DFT results

| formula | space group | system | functional | remark | result |
|---|---|---|---|---|---|
| Al3Pt12Nb | P4/mmm | - | v2-sregTM | - | electronic DOS in a window of about ±0.4 eV centered on the Fermi energy 0.460 states/eV per atom |
| In4SbSe3 | I4/mmm | - | WC | - | electronic DOS in a window of about ±0.4 eV centered on the Fermi energy 0.335 states/eV per atom |
| manganese dioxide | Pnnm | neutral lithium interstitial (Li_i), 24-site supercell | PBEsol | - | electronic DOS in a window of about ±0.4 eV centered on the Fermi energy 0.234 states/eV per atom; total spin moment per cell 0.044 Bohr magnetons; max. atomic spin moment ms 2.277 Bohr magnetons |
| full-Heusler GaRu2V | - | neutral ruthenium-on-gallium antisite (Ru_Ga), 32-site supercell | HSE06 | - | electronic DOS in a window of about ±0.4 eV centered on the Fermi energy 0.232 states/eV per atom |
| CaLaRu2Sn2 | P4mm | Bi substituting for Sn (site 2 of 2), 1 in 8 | PBEsol | - | electronic DOS in a window of about ±0.4 eV centered on the Fermi energy 0.618 states/eV per atom |
| Hf20MoGe11 | Amm2 | - | rev-vdW-DF2 | - | electronic DOS in a window of about ±0.4 eV centered on the Fermi energy 0.597 states/eV per atom |
| o-MAX AlMo2TiC2 | - | rhenium substituting for molybdenum (Re_Mo), site fraction 1/16 | r2SCAN+SOC | - | electronic DOS in a window of about ±0.4 eV centered on the Fermi energy 0.432 states/eV per atom |
| Ti4O5 | I4/m | carbon substituting for oxygen (C_O) (5-fold site), x_C = 20% | PBEsol | - | electronic DOS in a window of about ±0.4 eV centered on the Fermi energy 0.349 states/eV per atom |
| W2Ti | Fd-3m | zirconium substituting for titanium (Zr_Ti), site fraction 1/8 | r2SCAN-L | - | electronic DOS in a window of about ±0.4 eV centered on the Fermi energy 0.518 states/eV per atom |
| rutile-type iridium oxide | - | zinc substituting for iridium (Zn_Ir), site fraction 1/8 | HSE06 | - | electronic DOS in a window of about ±0.4 eV centered on the Fermi energy 0.319 states/eV per atom |
| Co3Ga2SnGe | C2/c | - | SOGGA | - | electronic DOS in a window of about ±0.4 eV centered on the Fermi energy 0.614 states/eV per atom; degree of spin polarisation around EF -5.20 %; max. atomic spin moment ms 0.474 Bohr magnetons |
| Ta4C2Se3S | Pm | - | r2SCAN+D3(BJ) | - | electronic DOS in a window of about ±0.4 eV centered on the Fermi energy 0.215 states/eV per atom; formation energy referenced to the R-3m phases of Ta2CS2 and Ta2CSe2 0.411 meV/atom |
| PdTeI | P42/mmc | - | HISS | - | electronic DOS in a window of about ±0.4 eV centered on the Fermi energy 0.222 states/eV per atom |
| Sn3Rh4Sr2Sb | P-4m2 | neutral tin vacancy defect (Vac_Sn) (4-fold site), 30-site supercell | HSE06 | - | electronic DOS in a window of about ±0.4 eV centered on the Fermi energy 0.435 states/eV per atom |
| Al3MoNb12 | Pmmm | - | HISS | - | electronic DOS in a window of about ±0.4 eV centered on the Fermi energy 0.742 states/eV per atom |
| AlPtZr | P-62c | gold substituting for platinum (Au_Pt) (next to 6 Al and 3 Zr), site fraction 1/12 | mBEEF | - | electronic DOS in a window of about ±0.4 eV centered on the Fermi energy 0.426 states/eV per atom |
| AlIn2Sc3 | P4/mmm | neutral aluminum vacancy defect (Vac_Al), 24-site supercell | HSE12 | - | electronic DOS in a window of about ±0.4 eV centered on the Fermi energy 0.535 states/eV per atom |
| SnW2TaS8 | - | neutral sulfur vacancy defect (Vac_S) (next to 1 Ta and 2 W) in a sheet, 36-site supercell | LDA | - | electronic DOS in a window of about ±0.4 eV centered on the Fermi energy 0.369 states/eV per atom |
| NbTaSi3C5 | P3m1 | hafnium substituting for tantalum (Hf_Ta), site fraction 1/4 | r²SCAN | - | electronic DOS in a window of about ±0.4 eV centered on the Fermi energy 0.287 states/eV per atom |
| Cu4Ti | I4/m | - | r²SCAN | - | electronic DOS in a window of about ±0.4 eV centered on the Fermi energy 0.534 states/eV per atom |
| ordered ZrRhIn0.25Ga0.75 | Imm2 | - | r²SCAN | - | electronic DOS in a window of about ±0.4 eV centered on the Fermi energy 0.660 states/eV per atom; formation energy referenced to the P-6m2 phases of ZrRhGa and ZrRhIn 6.521 meV/atom |
| B2 PdMn | Pm-3m | silver substituting for manganese (Ag_Mn), x_Ag = 6.25% | PBEsol | not the ground state | electronic DOS in a window of about ±0.4 eV centered on the Fermi energy 0.540 states/eV per atom; degree of spin polarisation around EF -41.96 %; total spin moment per cell 66.29 Bohr magnetons; max. atomic spin moment ms 3.991 Bohr magnetons |
| Al5Ru6Ti | I4/mmm | neutral aluminum-on-ruthenium antisite (Al_Ru) (next to 6 Al and 2 Ti), 24-site supercell | vdW-DF-cx | doubtful | electronic DOS in a window of about ±0.4 eV centered on the Fermi energy 0.514 states/eV per atom |
| GaCuZr | P-6m2 | neutral gallium-on-zirconium antisite (Ga_Zr) (site 2 of 2), 36-site supercell | r2SCAN+D3(BJ)-ATM | - | electronic DOS in a window of about ±0.4 eV centered on the Fermi energy 0.429 states/eV per atom |